DFT results

formula, space group, case, method, result
Cu2InBSe4, "I-4, #82", -, HSE, computed bandgap energy 1.7 eV
La3Cu9Al2, "Immm, #71", -, r²SCAN, B0 79 GPa
WGa15Ge4Sb8Te4 (111), "Cm, #8", -, r2SCAN+rVV10, surface energy γ 0.7 J/m2
Ca6TaO8, Fm-3m, -, r²SCAN, B0 110 GPa
Ba3TiO5, "I4/mcm, #140", -, "r2SCAN (on a learned potential's structures, which DFT didn't relax again where its forces were small, with any size correction from that potential's own relaxations)", "Em (H_i, 3D) 1.343 eV"
HfGeO4, "I4_1/amd, #141", face: (2 1 3), "r2SCAN, with faces that a learned potential relaxed and DFT didn't", formation energy of a 5 nm nanoparticle from MLIP-relaxed slabs (no DFT relaxation) -2.668 eV atom⁻¹
Ti4VN4, "I4/m, #87", -, r²SCAN, surface energy of the most stable facet and termination in the N-rich limit 1.66 J/m2; work function Φ for the most stable facet and termination at the N-rich limit 2.99 eV
Cu2GaBO4, I-4, (112) surface, r²SCAN, surface energy γ 0.9 J/m2
NdMn4Si2 (211), "P4_2/mnm, #136", -, r²SCAN, surface energy γ 1.5 J/m2
LaHg2, P6/mmm, -, r2SCAN+D4, total magnetic moment per atom 0.1 μB/atom
GaSiS3, "P-31m, #162", -, r2SCAN+rVV10, shear modulus G 21 GPa; modulus of elasticity in tension 54 GPa
Lu16Cu15NiO48, "P-1, #2", -, r2SCAN+U, B0 154 GPa
MnGe2, "I4/mcm, #140", dilute Fe impurity, r²SCAN, Fe solution enthalpy -0.34 eV; solution energy of Fe at the solubility limit -0.12 eV; Fe solute misfit volume ΔV 1.1 Å³
Gd3GaO, "Pm-3m, #221", -, r²SCAN, maximum on-site magnetic moment 7.01 Bohr magnetons; μ_0M_s 0.00 T; abs(P(EF)) 0.00 %; energy of the lowest non-ferromagnetic order relative to the ferromagnetic state -24 meV per magnetic atom
CdBeSe2, "I-42d, #122", -, r²SCAN, shear modulus G 30 GPa; modulus of elasticity in tension 77 GPa
NaCuO, I4/mmm, -, r2SCAN+U, elongation of the Wulff shape 1.18; flatness of the Wulff polyhedron 1; fraction of the Wulff shape covered by the predominant {hkl} family 70 %; average surface energy γ_avg of the Wulff particle 0.41 J/m2; E_f of a 5 nm nanoparticle -1.107 eV atom⁻¹; particle sphericity from the Wulff construction 0.81
CoP2O6, "C2/c, #15", -, r2SCAN+U+rVV10, density ρ 3.42 g/cm³; formation energy ΔEcp relative to the most competing phases -38 meV atom⁻¹
LaAl11, "I4_1/amd, #141", interstitial hydrogen, r²SCAN, H binding energy (one added atom) -0.40 eV; relaxation volume Ω_rel of an interstitial hydrogen atom 3.2 Å³; difference in total cell magnetic moment (with minus without one interstitial H atom) 0.00 Bohr magnetons
Ni5Ge2, "P6_3cm, #185", interstitial hydrogen, r²SCAN, H binding energy (one added atom) -0.36 eV; relaxation volume Ω_rel of an interstitial hydrogen atom 2.6 Å³; difference in total cell magnetic moment (with minus without one interstitial H atom) 0.00 Bohr magnetons
BaLa2O2 (103), "I4/mmm, #139", -, r²SCAN, surface energy γ 0.5 J/m2
Ni4Au2Si7, "C2/m, #12", -, r²SCAN, shear modulus G 73 GPa; modulus of elasticity in tension 192 GPa
Zn3Mo2O9, P21/m, (10-2) surface, r²SCAN, surface energy γ 0.5 J/m2
double perovskite Cs2NaYF6, -, -, an optimally tuned hybrid with spin-orbit coupling, computed bandgap energy 12.1 eV
Mg2Te3O8, "C2/c, #15", -, "r2SCAN for the defects, against the other code's G0W0 band edges", p-type Fermi-level pinning energy relative to the G₀W₀ valence band maximum 1.79 eV; n-type doping limit below the G0W0 CBM 1.40 eV
CuNiSe2 (-111), "P-1, #2", no spin, RPBE, surface energy γ 0.2 J/m2
ScZrN, "P-6m2, #187", interstitial chlorine, r²SCAN, Cl binding energy (one added atom) 1.96 eV; relaxation volume Ω_rel of an interstitial chlorine atom 14.2 Å³; difference in total cell magnetic moment (with minus without one interstitial Cl atom) 1.28 Bohr magnetons
BaZnGeSe4 (110), "Ama2, #40", -, r2SCAN+rVV10, surface energy γ 0.4 J/m2
triclinic CuWO4, "P-1, #2", "neutral oxygen vacancy, O-rich", r2SCAN+U, ΔEf 3.7 eV
Dy2FeN3, "Immm, #71", -, GGA-PBEsol, shear modulus G 126 GPa; modulus of elasticity in tension 312 GPa
MgCd2Te3, "I-4m2, #119", -, r2SCAN+rVV10, density ρ 5.11 g/cm³; formation energy ΔEcp relative to the most competing phases 1 meV atom⁻¹; crystal binding energy relative to isolated atoms 2.67 eV atom⁻¹
TmNiSb, F-43m, -, r²SCAN, formation enthalpy -1.0 eV atom⁻¹
stannite Cu2CdSnTe4 (110), -, against: Si, "band alignment (HSE06, as a correction to r2SCAN+rVV10)", "ΔEc vs Si (HSE06) -0.44 eV; hole barrier height from Si (HSE06) 0.00 eV; min(CBO, VBO) vs. Si (HSE06) -0.44 eV"